DFT results

LDA run on RbPbBi (P6₃mc) finished: bulk elastic modulus = 24 GPa
vdW-DF-cx run on ZrPd₂In (P4/mmm) finished: bulk elastic modulus = 131 GPa
PBEsol run on SrPdGa (P-62m) finished: bulk elastic modulus = 64 GPa
PET-OMat-S (machine-learned potential) run on KCoGaF₆ (P312) finished: bulk elastic modulus = 36 GPa
PBEsol run on Hf₄IrZn₃ (Pmmm) finished: bulk elastic modulus = 143 GPa
MACE-MPA-0 (machine-learned potential) run on Ce₂Li₂O₂TeS (Imma) finished: bulk elastic modulus = 48 GPa
PBEsol run on K5AgAs2 (R-3m), on the lattice of Rb5AgAs2 finished: bulk elastic modulus = 11 GPa
EAM (force field) run on FeCo₂Pt (P4/mmm) finished: bulk elastic modulus = 182 GPa